{"compound": "gaseous ReF6", "method": "PBE0-D3(BJ)", "remark": "spin-orbit coupling is treated only roughly", "central-atom-to-ligand Re-F distance [Å]": 1.828, "intrinsic atomic orbital charge on the central Re [e]": 2.47, "atoms-in-molecules (AIM) charge of the central Re atom [e]": 3.33}